Simulation summary

B$_{5}$N$_{3}$PAs (space group Imm2) by r2SCAN → electron effective mass 0.34 electron masses
ordered Hg$_{0.5}$Zn$_{0.5}$S (space group I$\bar{4}$2d) by r2SCAN → electron effective mass 0.11 electron masses
K3Lu3Se2S4 (space group C2/m) by PBEsol+D3(BJ) (remark: doubtful) → electron effective mass 0.56 electron masses
Y$_{3}$MoO$_{6}$ (space group R$\bar{3}$) by HSE06 → electron effective mass 0.62 electron masses
InBiS4 (space group P2/c) by r2SCAN (remark: doubtful: the gap is so narrow that the bands may be inverted) → electron effective mass 0.26 electron masses
Cs2TiI2Br4 (space group I4/mmm) by r2SCAN (remark: doubtful) → electron effective mass 2.13 electron masses
chalcopyrite-type CuPN$_{2}$ by LDA → electron effective mass 0.43 electron masses
Rb$_{2}$Mg$_{2}$PBi (space group P4mm) by r2SCAN → electron effective mass 0.15 electron masses
potassium hexabromohafnate (space group C2/m) by HSE06 (remark: doubtful) → electron effective mass 1.65 electron masses
cubic Sr3AsBr3 (space group Pm-3m, cubic) by PBEsol → electron effective mass 0.37 electron masses
AgGa3As2Se2 (space group P-4m2) by r2SCAN → electron effective mass 0.06 electron masses
CsBaIrH$_{6}$ (space group F$\bar{4}$3m) by HSE06 (remark: doubtful) → electron effective mass 1.17 electron masses
Li$_{6}$BiSb (space group P4/mmm), 1 + 1 superlattice by PBEsol → electron effective mass 0.34 electron masses
CsPb2F5 (space group I4/mmm) by WC → electron effective mass 0.42 electron masses
CsNa$_{2}$Bi (space group R$\bar{3}$m) by r2SCAN → electron effective mass 0.08 electron masses
CuHg$_{2}$GaTe$_{2}$S$_{2}$ (space group P1) by HSE06 → electron effective mass 0.08 electron masses
rock-salt CsF (space group Fm-3m), +2.25% biaxial strain in the (001) plane, other dimensions held by vdW-DF2 → electron effective mass 0.42 electron masses
MgCd4S5 (space group I-4m2) by r2SCAN → electron effective mass 0.19 electron masses
B$_{3}$N$_{2}$P (space group I$\bar{4}$m2) by GLLB-SC → electron effective mass 0.45 electron masses
Sr$_{2}$MgSb$_{2}$ (space group Cmc2$_{1}$) by r2SCAN → electron effective mass 0.31 electron masses
NaLi$_{5}$Cl$_{3}$Br$_{3}$ (space group P1) by BEEF-vdW → electron effective mass 0.48 electron masses
CsBi$_{2}$F$_{7}$ (space group Cmmm) by SOGGA (remark: doubtful) → electron effective mass 0.58 electron masses
LiGaSeS (space group I2$_{1}$2$_{1}$2$_{1}$) by TASK → electron effective mass 0.52 electron masses
CsKGeCl$_{6}$ (space group F$\bar{4}$3m) by r2SCAN → electron effective mass 0.59 electron masses